Simulation summary

According to r2SCAN meta-GGA, TiCuIn (space group P6<sub>3</sub>mc) (fixed HfCuIn cell) has a mean distance to the nearest neighbour of 2.663 Å and a mean distance from the Ti site to its 14 nearest neighbours of 3.095 Å. According to HSE06 hybrid DFT, CrSbF6 (space group R-3) (+4.5% shear strain between [1-100] and [0001]) has a mean distance to the nearest neighbour of 1.947 Å, a shortest distance from Sb to its first shell of neighbours of 2.180 Å and a longest distance from Sb to its first shell of neighbours of 2.215 Å. At the r2SCAN meta-GGA level, lanthanum ditelluride (space group C2/m) (+1.5% [100] uniaxial strain, lateral dimensions fixed) shows a mean distance to the nearest neighbour of 3.127 Å, a shortest distance from Te to its first shell of neighbours of 2.858 Å and a longest distance from Te to its first shell of neighbours of 3.387 Å. At the r2SCAN meta-GGA level, Sc<sub>3</sub>Se<sub>2</sub>S<sub>2</sub> (space group C2/m) (+3% (001) biaxial strain, out-of-plane dimension fixed) shows a mean distance to the nearest neighbour of 2.657 Å, a shortest distance from S to its first shell of neighbours of 2.634 Å and a longest distance from S to its first shell of neighbours of 2.688 Å. At the r2SCAN meta-GGA level, Ag<sub>7</sub>Sn (space group Fm-3m) (+1.5% (111) biaxial strain, out-of-plane dimension fixed) shows a mean distance to the nearest neighbour of 2.955 Å, a shortest distance from Ag to its first shell of neighbours of 2.955 Å and a longest distance from Ag to its first shell of neighbours of 2.985 Å. According to r2SCAN meta-GGA, α-TiPt (+2% (001) biaxial strain, out-of-plane dimension fixed) has a mean distance to the nearest neighbour of 2.751 Å, a shortest distance from Ti to its first shell of neighbours of 2.751 Å and a longest distance from Ti to its first shell of neighbours of 3.060 Å. According to HSE06 hybrid DFT, Li<sub>2</sub>CaOTe (space group P4/mmm) (fixed Li<sub>2</sub>CaOSe cell) has a mean distance to the nearest neighbour of 2.266 Å and a mean distance from the Te site to its 12 nearest neighbours of 3.018 Å. According to r2SCAN meta-GGA, CdHg<sub>2</sub>SnTe<sub>4</sub> (space group I-4) (fixed CdHg<sub>2</sub>ZnTe<sub>4</sub> cell) has a mean distance to the nearest neighbour of 2.767 Å and a mean distance from the Sn site to its 4 nearest neighbours of 2.957 Å. According to r2SCAN+rVV10, WVTe4 (space group R3m) (on the lattice of WMoTe4) has a mean distance to the nearest neighbour of 2.708 Å and a mean distance from the V site to its 6 nearest neighbours of 2.693 Å. According to r2SCAN meta-GGA, Ni3Sn (space group P63/mmc) (+1.6% biaxial strain in the (10-10) plane, other dimensions held) has a mean distance to the nearest neighbour of 2.548 Å, a shortest distance from Sn to its first shell of neighbours of 2.633 Å and a longest distance from Sn to its first shell of neighbours of 2.668 Å. At the HSE06 hybrid DFT level, Cd<sub>3</sub>Zn<sub>2</sub>Se<sub>2</sub>Te<sub>3</sub> (space group Imm2) (+2% (010) biaxial strain, out-of-plane dimension fixed) shows a mean distance to the nearest neighbour of 2.704 Å, a shortest distance from Te to its first shell of neighbours of 2.686 Å and a longest distance from Te to its first shell of neighbours of 2.850 Å. At the r2SCAN meta-GGA level, strontium pyrophosphate (space group C2/m) ([001]–[010] shear strain: +1.12%) shows a mean distance to the nearest neighbour of 1.701 Å, a shortest distance from P to its first shell of neighbours of 1.517 Å and a longest distance from P to its first shell of neighbours of 1.607 Å. According to r2SCAN meta-GGA, TiRhNi2 (space group I4/mmm) (on the lattice of TiRhCu2) has a mean distance to the nearest neighbour of 2.525 Å and a mean distance from the Ni site to its 12 nearest neighbours of 2.646 Å. According to r2SCAN meta-GGA, Hf<sub>2</sub>ZrCN<sub>2</sub> (space group P3m1) (+3% [11-20] uniaxial strain, lateral dimensions fixed) has a mean distance to the nearest neighbour of 2.259 Å, a shortest distance from Zr to its first shell of neighbours of 2.312 Å and a longest distance from Zr to its first shell of neighbours of 2.413 Å. At the HSE06 hybrid DFT level, AgZnVO<sub>4</sub> (space group I-4) (+1.6% (100) biaxial strain, out-of-plane dimension fixed) shows a mean distance to the nearest neighbour of 1.846 Å, a shortest distance from Ag to its first shell of neighbours of 2.434 Å and a longest distance from Ag to its first shell of neighbours of 2.441 Å. According to r2SCAN meta-GGA, NiCu<sub>3</sub> (space group Pm-3m) (fixed NiPt<sub>3</sub> cell) has a mean distance to the nearest neighbour of 2.724 Å and a mean distance from the Cu site to its 12 nearest neighbours of 2.724 Å.